Simulation summary

With PBEsol, we obtain for TaSiC2 [No. 160] a ΔHf of 0.11 eV atom⁻¹.
With PET-MAD-S 1.6 (machine-learned potential), we obtain for CaZnBiF [No. 129] a mean atomic volume of 21.0 A^3/atom.
Calculations on disilicon dinitride oxide [No. 36] with PBEsol yield an orientationally averaged effective hole mass (harmonic average) of 2.258 m_e.
Calculations on Al2NP [P3m1] (+2.4% biaxial strain in the (0001) plane, other dimensions held) with PET-OMat-S (machine-learned potential) yield a strain energy of 12.75 meV atom⁻¹ and a mean biaxial stress (tension positive) of 5.239 GPa.
Calculations on a free-standing 2D crystal of GeBi2SeTe3 with rVV10 (remark: doubtful) yield an IP of 4.83 eV.
With PET-MAD-S 1.6 (machine-learned potential), we obtain for zinc-blende GaBi [F-43m] (remark: without LO-TO splitting) a highest optical phonon frequency at Γ of 186 1/cm.
Calculations on Co4Cu3Al7 [No. 156] with PBE yield a mean atomic volume of 13.2 A^3/atom.
With PBE+D3(BJ), we obtain for Mg2H2SnO5 [No. 44] a calculated lowest direct bandgap of 2.468 eV.
With rev-vdW-DF2, we obtain for Mo2Co [No. 225] (at 16 GPa) a N(E) within ~0.2 eV of EF of 1.183 states/eV per atom.
Calculations on Zr3Si3N8 [No. 174] with r2SCAN yield a me* of 0.47 m_e.
With PBE+D3(BJ), we obtain for Mg2Zn3O5 [No. 44] (+1% uniaxial strain along [100]) (remark: doubtful) an orientationally averaged effective hole mass (harmonic average) of 1.272 m_e.
Calculations on bcc indium metal with BLYP yield a bulk modulus B of 23 GPa. Experimentally, In (tetragonal, I4/mmm) has a bulk modulus of 41.1 GPa (298 K).